Calculated properties

| compound | case | theory | remark | (+5/+4) charge transition level above the VBM of amorphous In₂O₃ [eV] |
|---|---|---|---|---|
| an O vacancy with added N near the interface of amorphous HfO2 on amorphous In2O3 | 6.5 Å into the amorphous In2O3 from interface 1 | TASK | one site in one model; the glass itself may hold the carrier; the defect moves or rebonds away from this site; includes a wider rearrangement of the stack; an unsure charge correction; its depth differs with its charge; the same calculation in HSE06 missed its lab check | 2.01 |